DFT results

Compound & Space group & Case & Method & Remark & Result \\
\hline
HfNbC₂ & #47 & Y on the Hf site, in-plane biaxial strain of +0.8%, (100) orientation (pseudocubic {110}), 1-in-8 substitution & PBE & - & substitution energy 1.8 eV \\
Al6As5P & Cm & (010) surface, 12.1 Å film & PBE & - & ionization potential 5.4 eV \\
diaspore (HAlO2) & Pnma & (010) surface, 7.1 Å film & revPBE & - & ionization potential 6.4 eV \\
GeBiSbTe4 & R3m & neutral Bi vacancy, 28-atom cell, from the pure elements & LDA & doubtful: it includes the strain energy of another functional's geometry & formation energy 2.4 eV \\